crystal & symmetry & system & experiment & theory & remark & calculated electronic band gap [eV] \\
\hline
C$_{10}$H$_6$Cl$_2$N$_4$ & P-1, No. 2 & - & - & HSE06+D3 & - & 2.54 \\
Si$_2$H$_2$Cl$_4$ & P2$_1$/c, No. 14 & - & - & evGW0@r2SCAN & - & 7.72 \\
Ti6IrBi & Pm-3 & at 3 GPa & - & HISS & - & 0.00 \\
CsYbS$_2$ & P6$_3$/mmc, No. 194 & - & - & SCAN+rVV10 & 4f levels left out & 2.48 \\
Ca$_2$In & P-62m, No. 189 & - & - & HSE12 & - & 0.00 \\
Pd$_2$Pt$_7$AuAg & Cm, No. 8 & +0.5% biaxial strain in the (010) plane & - & WC & - & 0.00 \\
TiCoGe & P6$_3$mc, No. 186 & - & - & LDA & - & 0.00 \\
HfZrTi6Mn4 & I4/mmm & - & - & HSE06 & - & 0.00 \\
Gd$_3$Al$_5$O$_{12}$ garnet & - & on the lattice of Gd3Ga5O12 & unstrained Gd3Al5O12 (garnet, Ia-3d): optical gap 5.87 eV (UV/vis absorption) & HSE12s & - & 6.01 \\
W3ZrS6Te2 & Imm2 & - & - & HSE06+D3(BJ) & - & 0.00 \\
ZnTe & P42/mnm & +4.5% shear strain between [110] and [001] & unstrained ZnTe (F-43m): band gap 2.26 eV (298 K) & mTASK & - & 2.63 \\
SrPdO$_3$ & P6$_3$/mmc, No. 194 & on the lattice of SrNiO3 & - & M11 & - & 8.28 \\